First-principles data

At the DFT-r2SCAN level, an O atom (bonded to 4 Zn; 3.39 Å from the defect) at an O vacancy (charge +2; the missing O was bonded to 2 In and 1 Zn; nearest metals In at 2.3 Å, Zn at 2.3 Å, In at 2.7 Å, Zn at 2.8 Å and Zn at 2.9 Å) in amorphous indium zinc oxide with an atomic In:Zn ratio of 1:3 (remark: not checked against measurements; a learned potential made the glass; without the cell's charged background, about 0.2 eV higher per unit of positive charge; with the core hole its sign may differ) shows an O 1s BE shift (initial state only) vs. mean O BE of the defect-free film of 0.62 eV and an initial-state O 1s core-level binding energy shift relative to the same atom in the defect-free structure of 0.20 eV. At the DFT-r2SCAN level, an O atom (bonded to 1 In, 1 Ga and 1 Zn; 2.72 Å from the defect) at interstitial H (charge +1; as a hydroxyl; nearest metals Ga at 2.4 Å, Zn at 2.4 Å, In at 3.1 Å, Ga at 3.3 Å and Ga at 3.3 Å) in InGaZnO₄ in a low-density amorphous state at 5.24 g/cm³ (remark: not checked against measurements; a learned potential made the glass; without the cell's charged background, about 0.2 eV higher per unit of positive charge; with the core hole its sign may differ) shows an O 1s BE shift (initial state only) vs. mean O BE of the defect-free film of -0.23 eV and an initial-state O 1s core-level binding energy shift relative to the same atom in the defect-free structure of 0.26 eV.